formula  symmetry  case  theory  remark  substitution energy E_sub [eV]
monoclinic Ga3AlSiO8  Cm, monoclinic  fluorine incorporated on the oxygen sublattice (F_O) (site 2 of 8), substitution level 1/16  HSE06  doubtful: it includes the strain energy of another functional's geometry  2.16